crystal, system, method, remark, result
H_i in amorphous InGaZnO4, "charge -1, hydroxyl configuration, O coordinated to Ga at 1.93 Å and In at 2.62 Å, second-nearest O to H at 1.69 Å", r2SCAN, a learned potential made the glass; this method's wavenumbers just missed their lab check, harmonic O-H stretching frequency 3181 cm-1; O–H distance 0.992 Å; Bader atomic charge of H 0.59 e
Co_2 cluster on 1L-WS2, no reaction with the surface, PBEsol, the same calculation in r2SCAN+rVV10 missed its lab check; rests on an intact structure that is metastable against reacting with the surface, energy of the heaped or upright form less the flat-lying form 1.34 eV
"indium zinc oxide (amorphous, 1 In per 2 Zn)", "O atom (bonded to 2 In and 3 Zn; 2.81 Å from the defect) at interstitial H (charge -1; as H on metal; nearest metals Zn at 1.5 Å, In at 2.2 Å, Zn at 2.5 Å, In at 2.6 Å and Zn at 2.8 Å)", HSE06 on r²SCAN geometries, such values missed their lab check; a learned potential made the glass; usually not the lowest form at this charge; includes a lasting rearrangement of the glass, ¹⁷O quadrupolar coupling constant C_Q 2.78 MHz
Si(111) with one H on each top Si atom, "etch step I2(g) → I (on its neighbour I) + I (on the site's own Ge), with the surface's Ge-I parted, which frees I2 (the first reaction of I2 near the Ge-Si back bond of (*Si)GeI3), 1.15 nm² surface cell", RPBE//r²SCAN+rVV10, not checked against measurements, reactant adsorption energy before reaction (negative means binding) 0.14 eV; E(product) − E(separated reactants) 0.12 eV